## gaseous TiCpH⁺, doublet, cation of: (cyclopentadienyl)hydridotitanium
ωB97X-D3(BJ) results
zero-point energy: 2.459 eV

## gaseous Ir(NMe2)⁺, doublet, cation of: (dimethylamido)iridium
ωB97X-D3(BJ) results
remark: a ground state's spin is unsure
zero-point energy: 2.235 eV

## gaseous NbMe⁻, quartet, anion of: methylniobium
ωB97X-D3(BJ) results
remark: a ground state's spin is unsure
zero-point energy: 0.882 eV
lowest harmonic frequency: 362 cm^-1
maximum harmonic wavenumber ν̃_max: 3039 cm^-1

## gaseous SnMe⁻, triplet, anion of: methyltin
ωB97X-D3(BJ) results
zero-point energy: 0.927 eV
lowest harmonic frequency: 438 cm^-1
maximum harmonic wavenumber ν̃_max: 3099 cm^-1

## gaseous GaCl2(NEt2)⁺, doublet, cation of: dichloro(diethylamido)gallium
ωB97X-D3(BJ) results
zero-point energy: 3.826 eV

## gaseous NI2, name: nitrogen diiodide
ωB97X-D3(BJ) results
zero-point energy: 0.081 eV

## gaseous As(SiH3)2, name: bis(silyl)arsenic
ωB97X-D3(BJ) results
zero-point energy: 1.387 eV

## gaseous SnF4(NHMe2)⁻, doublet, anion of: (dimethylamine)tetrafluorotin
ωB97X-D3(BJ) results
zero-point energy: 2.806 eV

## gaseous CoMe(CO)4⁻, doublet, rearranged, anion of: tetracarbonyl(methyl)cobalt
ωB97X-D3(BJ) results
zero-point energy: 1.875 eV

## gaseous CH2FBr, name: bromofluoromethane
ωB97X-D3(BJ) results
zero-point energy: 0.838 eV
lowest harmonic frequency: 323 cm^-1
maximum harmonic wavenumber ν̃_max: 3205 cm^-1

## gaseous Pb(OH)2⁻, doublet, anion of: dihydroxolead
ωB97X-D3(BJ) results
zero-point energy: 0.651 eV
lowest harmonic frequency: 49 cm^-1
maximum harmonic wavenumber ν̃_max: 3868 cm^-1

## gaseous FeI2(CO)2, name: dicarbonyldiiodoiron
ωB97X-D3(BJ) results
remark: a ground state's spin is unsure
zero-point energy: 0.431 eV
lowest harmonic frequency: 36 cm^-1
maximum harmonic wavenumber ν̃_max: 2274 cm^-1

## gaseous Al(C5Me5)Me, name: methyl(pentamethylcyclopentadienyl)aluminium
ωB97X-D3(BJ) results
zero-point energy: 7.037 eV

## gaseous Sb(OMe)3, name: trimethoxoantimony
ωB97X-D3(BJ) results
zero-point energy: 3.430 eV

## gaseous SnH3Ph⁻, doublet, anion of: trihydrido(phenyl)tin
ωB97X-D3(BJ) results
remark: the ion is at best metastable
zero-point energy: 2.899 eV

## gaseous SnH3(SiMe3), name: trihydrido(trimethylsilyl)tin
ωB97X-D3(BJ) results
zero-point energy: 3.602 eV

## gaseous S(OMe)2, name: dimethoxosulfur
ωB97X-D3(BJ) results
zero-point energy: 2.345 eV

## gaseous MoCpMe2⁻, triplet, anion of: (cyclopentadienyl)dimethylmolybdenum
ωB97X-D3(BJ) results
remark: a ground state's spin is unsure
zero-point energy: 4.153 eV

## gaseous HNC⁺, doublet, cation of: hydrogen isocyanide
ωB97X-D3(BJ) results
zero-point energy: 0.447 eV

## gaseous SnCl3I, name: trichloroiodotin
ωB97X-D3(BJ) results
zero-point energy: 0.122 eV
lowest harmonic frequency: 78 cm^-1
maximum harmonic wavenumber ν̃_max: 414 cm^-1

## gaseous MgCl(NEt2)⁻, doublet, anion of: chloro(diethylamido)magnesium
ωB97X-D3(BJ) results
zero-point energy: 3.777 eV

## gaseous ZnCl2(py)⁺, doublet, cation of: dichloro(pyridine)zinc
ωB97X-D3(BJ) results
zero-point energy: 2.566 eV

## gaseous ZnCl(NEt2)⁻, doublet, anion of: chloro(diethylamido)zinc
ωB97X-D3(BJ) results
zero-point energy: 3.762 eV

## gaseous GaCl2(NMe2)⁻, doublet, anion of: dichloro(dimethylamido)gallium
ωB97X-D3(BJ) results
zero-point energy: 2.271 eV